Simulation summary

Formula & Symmetry & System & Theory & Result \\
\hline
α-quartz SiO2 & - & carbon-on-silicon substitution neighboring interstitial sodium, charge +1, C1 symmetry, atom: the defect's C, with 4 O as neighbours & r2SCAN & Einstein frequency along the stiffest axis (all other atoms fixed) 1020 cm-1; ν̃_E (intermediate-stiffness axis, all other atoms fixed) 932 cm-1; lowest principal Einstein frequency of the atom with the rest of the lattice held fixed 886 cm-1 \\
4H-SiC & - & silicon-on-carbon antisite defect neighboring interstitial oxygen, 4H polytype, charge -2, Cs symmetry, atom: the defect's O, with 3 Si as neighbours & RPBE at r²SCAN's lattice & Einstein frequency along the stiffest axis (all other atoms fixed) 656 cm-1 \\
diamond cubic Si & - & interstitial carbon, charge +1, C2v symmetry, atom: the defect's C, with 3 Si as neighbours & r2SCAN & Einstein frequency along the stiffest axis (all other atoms fixed) 777 cm-1; ν̃_E (intermediate-stiffness axis, all other atoms fixed) 762 cm-1; lowest principal Einstein frequency of the atom with the rest of the lattice held fixed 295 cm-1 \\
monoclinic HfO2 & P21/c, #14 & interstitial hydrogen neighboring interstitial nitrogen, charge 0, C1 symmetry, atom: the defect's H, with 1 N and 3 Hf as neighbours & r2SCAN & Einstein frequency along the stiffest axis (all other atoms fixed) 3288 cm-1; ν̃_E (intermediate-stiffness axis, all other atoms fixed) 1398 cm-1; lowest principal Einstein frequency of the atom with the rest of the lattice held fixed 969 cm-1 \\